DFT results

Formula, Space group, Case, Method, Remark, Result
Ag3Al5, Cm, -1% biaxial strain in the (001) plane, r2SCAN, -, "density of states within about 0.2 eV of the Fermi level 0.233 states/eV per atom; energy relative to the unstrained cell 1.810 meV/atom; mean in-plane stress, positive in tension -1.759 GPa"
Co3NbRu4, Cmm2, under 1.5 GPa pressure, r2SCAN, -, net magnetic moment 0.47 μB per atom
CuIn2Sb, Amm2, -, HSE06, -, calculated band gap 0.00 eV
S6Se2TiW3, R-3m, -, r2SCAN, doubtful: two programs disagree under PBEsol, reflectance at 589 nm 27.06 %; extinction coefficient at 589 nm 1.421; extinction coefficient at 193 nm 1.818